Within DFT-r2SCAN, interstitial H in non-crystalline InGaZnO4 (q = +1, hydroxyl, d(O–Zn) = 1.98, 2.25 Å, d(O–Ga) = 2.01 Å, d(H···O) = 1.7 Å to the next O) (remark: a learned potential made the glass; this method's wavenumbers just missed their lab check) is found to have an O-H stretching vibration wavenumber without anharmonic correction of 3216 1/cm, a r(O–H) of 0.989 angstrom and a Bader charge of H of 0.62 e.

An O atom (neighbours In at 2.10 Å (which has 6 O), In at 2.15 Å (5 O), In at 2.27 Å (6 O), In at 2.28 Å (5 O); 2.4 Å from the defect) at interstitial H (charge -1; as H on metal; nearest metals In at 1.8 Å, In at 2.0 Å, Ga at 2.1 Å, In at 2.6 Å and In at 3.5 Å) in amorphous oxide with a metal composition of In:Ga:Zn = 4:2:3 was studied in DFT-r2SCAN (remark: not checked against measurements; a learned potential made the glass; usually not the lowest form at this charge; without the cell's charged background, about 0.2 eV higher per unit of positive charge; with the core hole its sign may differ), where its initial-state O 1s core-level binding energy shift relative to the O average in the defect-free film equals -0.36 eV and its O 1s BE shift (initial state only, same atom, defective minus pristine) equals -0.53 eV.